Computed values

ordered Ga0.25Al0.75As in P-43m; r²SCAN; ΔHf: -0.58 eV per atom
Bi2S6O21 in P-1; r²SCAN; ΔHf: -1.36 eV per atom
spinel MgS4Y2; r²SCAN+rVV10; ΔHf: -2.19 eV per atom
LiBrO4·3H2O in P63mc; r²SCAN+rVV10; ΔHf: -0.82 eV per atom
Co2Ga3La3 in C2/m; r²SCAN; ΔHf: -0.46 eV per atom
SbSc5Te5 in C2/m; rev-vdW-DF2; ΔHf: -1.20 eV per atom
As2CuO6 in C2/m; r²SCAN+U+rVV10; ΔHf: -1.28 eV per atom
SrP3 in C2/m; r²SCAN; ΔHf: -0.78 eV per atom
Rh2Sn5 in C2/c; r²SCAN; ΔHf: -0.26 eV per atom
Mg7Sn in P-6m2; r²SCAN; ΔHf: -0.04 eV per atom
Cu2HgSe2SiTe2 in C2; r²SCAN+rVV10; ΔHf: -0.22 eV per atom
Ag3HfTe4 in P-43m; r²SCAN+rVV10; ΔHf: -0.32 eV per atom
B10Ba2Pt in Pbam; r²SCAN; ΔHf: -0.43 eV per atom
ScMgIn in P63/mmc; r²SCAN; ΔHf: -0.39 eV per atom
KMo2O14P4 in P-1; r²SCAN+U; ΔHf: -2.42 eV per atom
Eu3HgO in Pm-3m; r²SCAN; ΔHf: -1.45 eV per atom
ordered Zr0.75Ti0.25O2 in Fmm2; r²SCAN; ΔHf: -3.62 eV per atom
Ba2MnTeO6 in Fm-3m; r²SCAN; ΔHf: -2.32 eV per atom
antifluorite rubidium(I) oxide in Fm-3m; r²SCAN; ΔHf: -1.06 eV per atom; vs experimental value: formation enthalpy -1.143 eV/atom (298 K)
CsHgTe in Immm; r²SCAN+rVV10; ΔHf: -0.78 eV per atom
La4Sn3 in I-43d; r²SCAN+rVV10; ΔHf: -0.94 eV per atom
CdNi4 in I4/m; r²SCAN; ΔHf: 0.13 eV per atom
Li4CdO3 in Imm2; r²SCAN; ΔHf: -1.71 eV per atom
Rb2NiO2 in I4/mmm; r²SCAN+U; ΔHf: -1.25 eV per atom
CsCl-type MgPd in Pm-3m; r²SCAN; ΔHf: -0.72 eV per atom
AsInTe3 in P21/m; optB86b-vdW; ΔHf: -0.13 eV per atom
Fe3Ga3Ge2 in P-1; r²SCAN; ΔHf: 0.08 eV per atom
ZrMnSi2 in Pbam; r²SCAN; ΔHf: -0.65 eV per atom
Mn2Na4O5 in Fddd; r²SCAN; ΔHf: -1.91 eV per atom
hcp Fe in P63/mmc, no spin; r²SCAN; ΔHf: 0.66 eV per atom
ordered ZnSe0.5S0.5 in P-4m2; HSE06+D3; ΔHf: -0.89 eV per atom
α-LiMgP; r²SCAN+rVV10; ΔHf: -0.89 eV per atom